Computed values

the gas-phase protolysis Rh(EtCp)(chd) + N2H4 → Rh(NH2NH)(chd) + EtCpH, EtCpH: 1-ethylcyclopentadiene, chd: 1,3-cyclohexadiene by ωB97X-D3(BJ) → r_Rh–N (new bond in product 1) 1.99 Å, Mayer bond order of the new Rh-N bond in the first product 1.22, first product's Hirshfeld charge on rhodium 0.24 e, r(H–C) for the bond formed in the second product 1.11 Å, Mayer's bond order for the new hydrogen-carbon bond in the second-listed product 0.92